crystal; symmetry; method; bulk elastic modulus [GPa]
Nb8AsS; P4mm, no. 99; DFT (r2SCAN); 118
Ir2SrAs2; P3221, no. 154; r2SCAN+rVV10; 120
Zn5Na2S6; P-4m2, no. 115; r2SCAN+rVV10; 68
Hf2Nb2C3As; P63/mmc; DFT-PBEsol; 239
MgCu16Gd7O32; P1, no. 1; r2SCAN+U; 163
Nb3Ta5C4; P3m1, no. 156; DFT (r2SCAN); 259
Pa2GeO6; P-1; DFT (r2SCAN); 97
Be2La2O5; C2/c, no. 15; DFT (r2SCAN); 153